Calculated properties

| Formula | Symmetry | System | Theory | Remark | Result |
|---|---|---|---|---|---|
| BN | P63/mmc | Sn migration by the interstitial mechanism, hexagonal, charge 0, unpaired electrons: 2 | r²SCAN | - | (0 0 1) in-plane migration barrier 0.01 eV |
| ZnS | - | Cr migration by the interstitial mechanism, zinc-blende, charge +1, unpaired electrons: 5 | HSE06 | this method missed its lab check | migration energy barrier for 3D percolation 0.57 eV |
| diamond-cubic Ge | - | interstitial palladium (Pd_i) diffusion, q=0 | RPA+ on r²SCAN's orbitals | - | migration energy barrier for 3D percolation 0.07 eV |
| zinc blende AlAs | F-43m | interstitial tantalum (Ta_i) diffusion, q=+2, unpaired electrons: 3 | r²SCAN | If the spin changes on the way, to 1 unpaired electrons, the barrier in r2SCAN could be as low as 2.27 eV; If the spin changes on the way, to 1 unpaired electrons, the barrier in HSE06 could be as low as 2.34 eV | migration energy (E_m) for three-dimensional transport 2.45 eV |